DFT results

PBEsol predicts that a (110) slab of orthorhombic Mo2C (slab thickness = 11.1 Å) has a γ_surf of 3.21 J/m^2.
r2SCAN+rVV10 gives PdGeS2Se (C2/m) an average electron effective mass of 0.40 m0.
HSE06 predicts that a hafnium-for-tin substitution (Hf_Sn) in SnZnCu2S4 (I-42m) (doped with 12.5% hafnium) has a computed largest spacing between adjacent energy levels near the Fermi level of 1.387 eV and a computed energy of the lowest unoccupied state relative to the highest occupied state of 1.387 eV.
PBEsol gives a (110) slab of GaN (thickness t ≈ 8 Å) a fraction of incident light absorbed by the unsupported film at 589 nm of 9.402 % and a fraction of incident light absorbed by the unsupported film at 193 nm of 23.19 %.
HISS gives a (100) slab of NiPt2Co (~9 Å thick ({110} of the parent tetragonal lattice)) a magnetization M of 1.03 μB per atom.
PBEsol gives Ga4Si2TeSe (I-4) a bulk elastic modulus of 60 GPa.
PBEsol gives a neutral vacant iridium site (Va_Ir) (site 1 of 3) in Ir5Ta3 (Cmmm) (supercell of 32 atoms, under iridium-rich conditions) a defect formation enthalpy ΔHf of 2.66 eV.
mTASK gives a (100) slab of Cd3STe2 (Imm2) (slab thickness = 11.1 Å) an EA of 2.93 eV.
PET-OMAD-S (machine-learned potential) gives Nb3CN2 (P-62m) a ΔEf of -1.03 eV/atom.
HISS predicts that a (100) slab of ordered Cd0.4Zn0.6S (C2) (slab thickness = 8.8 Å) has a computed lowest direct bandgap of 2.751 eV.
HSE06 gives a (100) slab of CdAgCsTe2 (I-4m2) (slab thickness = 6.8 Å) a γ_surf of 0.31 J/m^2.
HSE06 predicts that a lead-for-aluminum substitution (Pb_Al) in AlLiCs2Cl6 (Fm-3m) (1 of 4 replaced) has a computed largest spacing between adjacent energy levels near the Fermi level of 4.457 eV, a computed energy of the lowest unoccupied state relative to the highest occupied state of 0.825 eV, a net magnetic moment of the simulation cell (spin only) of 1 μB and a largest single-site spin moment (m_max) of 0.258 μB.
vdW-DF2 gives a zinc-for-aluminum substitution (Zn_Al) in AlIn2Sb3 (Cmc2_1) (1 of 4 replaced) (remark: doubtful: it includes the strain energy of another functional's geometry) an energy of substitution of 0.22 eV.
r²SCAN gives an antimony-for-phosphorus substitution (Sb_P) in BSi2P (I-42d) (1 of 16 replaced) a length of lattice vector a of 4.990 Å, a cell parameter along the c axis of 9.899 Å, an average of the 4 shortest interatomic distances from the doping site of 2.482 Å and a relative change in volume per atom of 1.316 %.
r²SCAN gives Cu10In5B5Se18Br2 (P1) (close pair) an energy change ΔE on forming the pair from isolated defects of -0.623 eV.
PET-OMat-S (machine-learned potential) gives a neutral vacant titanium site (Va_Ti) (3-fold site) in Al2Ta2Ti3C3 (R-3m) (40-atom host supercell, chemical potentials taken from the elemental phases) a defect formation enthalpy ΔHf of 5.19 eV.
r²SCAN predicts that a (010) slab of NiCs2Po2 (Immm) (slab thickness = 12.6 Å) has a workfunction of 3.37 eV.
r2SCAN+SOC gives a (101) slab of Al4CuMo (P4/mmm) (slab thickness = 6.7 Å) (remark: doubtful: the cells may differ in a second way, such as a distortion that only some of them made, so their differences needn't come from the stated change) a N(E) within ~0.2 eV of EF of 0.514 states/eV per atom.
PET-MAD-S 1.6 (machine-learned potential) predicts that a neutral vacant cadmium site (Va_Cd) in CdNaSb (P4/nmm) (24-atom host supercell, chemical potentials taken from the elemental phases) has a defect formation enthalpy ΔHf of 1.08 eV.
HISS predicts that Fe3UB2 (P6/mmm) has a N(E) within ~0.4 eV of EF of 0.238 states/eV per atom.
r2SCAN+SOC gives a neutral Au vacancy in Mg3Pt2Au (P4/mmm) (54-atom cell) (remark: doubtful) a N(E) within ~0.4 eV of EF of 0.247 states/eV per atom.
r²SCAN gives CuPdLu2 (Pmc2_1) a density of 10.61 g/cm³, an avg. NN distance rNN of 2.795 Å, a length of lattice vector a of 4.438 Å, a b-axis lattice constant of 5.354 Å, a cell parameter along the c axis of 6.845 Å and a mean Pd–neighbor distance (9 nearest neighbors) of 2.861 Å.
PBEsol predicts that Cu2Y2Mg3 (Cmmm) has a N(E) within ~0.4 eV of EF of 0.675 states/eV per atom.
SOGGA11 predicts that Zr5S4 (I4/m) (remark: doubtful: it includes the strain energy of another functional's geometry) has a ΔEf of -1.40 eV/atom.
r2SCAN+rVV10 gives Mn3RhSe8 (P-3m1) a bulk elastic modulus of 44 GPa.
r2SCAN+SOC gives a (110) slab of PdRhScMg (F-43m) (slab thickness = 8.9 Å) a computed energy band gap of 0.00 eV.
r2SCAN+rVV10 predicts that the (110) surface of CoPtNi3Al3 (P4mm) (6.0 Å film) has a N(E) within ~0.2 eV of EF of 0.730 states/eV per atom.
r²SCAN predicts that Al4BaO7 (Pmn2_1) has a computed largest spacing between adjacent energy levels near the Fermi level of 5.082 eV and a computed energy of the lowest unoccupied state relative to the highest occupied state of 5.082 eV.
r²SCAN gives a neutral silver antisite on the palladium site (Ag_Pd) in AgPdCa4 (P4/mmm) (24 atoms/cell) an average nearest-neighbor outward relaxation at the defect site of 0.085 Å and a maximum host-atom displacement Δr_max of 0.086 Å.
PBEsol predicts that a neutral vacant gallium site (Va_Ga) (site 2 of 3) in Ga4Au3PdBa2 (P-4m2) (30-atom host supercell, chemical potentials taken from the elemental phases) has a defect formation enthalpy ΔHf of 1.14 eV.
r2SCAN+rVV10+SOC gives CuRu4Nb3 (I4/mmm) (remark: doubtful: it includes the strain energy of another functional's geometry) a ΔEf of -0.27 eV/atom.
PBEsol+D3 predicts that the (10-10) surface of wurtzite LiBr (P63mc) (7.2 Å film) has a γ_surf of 0.30 J/m^2.